C2ScTa in Pmmn, #59, B substituting for C (next to 2 Sc and 4 Ta), 25% B | revTPSS | DOS near EF (about ±0.4 eV) 0.279 states/eV per atom
Al3Zn4 in P6_3/m, #176, neutral vacant Zn site (next to 3 Al and 9 Zn), 28-atom cell | HSE06 | DOS near EF (about ±0.4 eV) 0.313 states/eV per atom
Sc5Si2Te in Fmmm, #69, Se substituting for Te, 1 in 4 | r²SCAN | DOS near EF (about ±0.4 eV) 1.149 states/eV per atom
C15 CaPd2 in Fd-3m | LDA | DOS near EF (about ±0.4 eV) 0.510 states/eV per atom
Ti6Al2N in P-3m1, Zn substituting for Al, 1 in 6 | BEEF-vdW | DOS near EF (about ±0.4 eV) 1.025 states/eV per atom
Bi3In4 in R-3, #148, neutral C interstitial, 28-atom cell | HSE06 | DOS near EF (about ±0.4 eV) 0.397 states/eV per atom
FeW3 in Fm-3m, #225, Ni substituting for W (next to 8 W), 1 in 24 | r²SCAN | DOS near EF (about ±0.4 eV) 0.650 states/eV per atom | spin polarisation of the electronic states near the Fermi level 23.40 % | total spin magnetic moment of the cell 16.7 μ_B | maximum site-projected spin moment 2.454 μ_B
Heusler InPd2Sc, Pt substituting for Pd, 1 in 16 | optPBE-vdW | DOS near EF (about ±0.4 eV) 0.550 states/eV per atom
B4Co3Fe5 in Amm2, #38, Mn substituting for Fe (next to 4 B, 5 Co and 6 Fe), 1 in 15 | r²SCAN | DOS near EF (about ±0.4 eV) 0.560 states/eV per atom | spin polarisation of the electronic states near the Fermi level -52.13 % | total spin magnetic moment of the cell 47.53 μ_B | maximum site-projected spin moment 2.743 μ_B
BaSi2 in P6/mmm, #191, Ca substituting for Ba, 1 in 12 | WC | DOS near EF (about ±0.4 eV) 0.541 states/eV per atom
Nb12Ta3Mo in Amm2 | r²SCAN | DOS near EF (about ±0.4 eV) 1.292 states/eV per atom | alloy formation enthalpy from the I4/mmm parent compounds Nb3Mo and Nb3Ta -1.684 meV/atom
Ca3Pd2Sn3 in P-1, #2, neutral vacant Ca site (14-fold site), 32-atom cell | HISS (remark: doubtful: the average over energy may be far from the value at the Fermi level itself, and can even change the other way) | DOS near EF (about ±0.4 eV) 0.355 states/eV per atom
CaP2Sn2 in R-3m, #166 | rev-vdW-DF2 | DOS near EF (about ±0.4 eV) 0.133 states/eV per atom
PdRh2Si2 in P4/mbm, #127 | LDA | DOS near EF (about ±0.4 eV) 0.376 states/eV per atom
Ba2In5SnSr3 in P-6m2, #187, neutral vacant Sr site (14-fold site), 33-atom cell | r²SCAN+SOC | DOS near EF (about ±0.4 eV) 0.399 states/eV per atom
Zr2TiPtSi4 in Pm | optB88-vdW | DOS near EF (about ±0.4 eV) 0.516 states/eV per atom
Co5NbNiTa in P4/mmm, #123, neutral vacant Ni site, 32-atom cell | r²SCAN+rVV10 | DOS near EF (about ±0.4 eV) 0.808 states/eV per atom
CN2Ti2V in I4/mmm, #139 | HSE06 | DOS near EF (about ±0.4 eV) 0.312 states/eV per atom
Sc5ZrN6 in C2/m | r²SCAN | DOS near EF (about ±0.4 eV) 0.127 states/eV per atom
Zr3TaSe8, P substituting for Se (site 4 of 4) in a sheet, 12.5% P | r²SCAN+SOC | DOS near EF (about ±0.4 eV) 0.145 states/eV per atom
SrCu2O3 in Cmmm, K substituting for Sr, 1 in 9 | PBEsol | DOS near EF (about ±0.4 eV) 0.300 states/eV per atom
AuGaTiZn in Pmmm, #47 | r²SCAN+SOC | DOS near EF (about ±0.4 eV) 0.547 states/eV per atom
In5MgSe8 in I-4m2, #119, neutral vacant In site (6-fold site), 28-atom cell | HSE06 | DOS near EF (about ±0.4 eV) 0.376 states/eV per atom
AlCu4 in P2_13, #198, Pb substituting for Al, 1 in 8 | PBEsol | DOS near EF (about ±0.4 eV) 0.254 states/eV per atom